Q: What does DFT (PBEsol) give for SnBePSb in Cc?
A: The volume is 23 Å³/atom.

Task: estimate the PBEsol+DMFT result for H substituting for O (site 2 of 2) in a sheet of MoO2Cl2 (1 in 8).
Answer: largest lasting moment of a d shell in the paramagnet 0.804 μB and largest instantaneous moment of a d shell 1.714 μB

Q: What does HSE06 hybrid DFT give for InSc2N3 in Pmmn?
A: The volume is 12 Å³/atom.

Task: estimate the TM result for YAsO in Cm.
Answer: density of states within about 0.4 eV of the Fermi level 0.141 states/eV per atom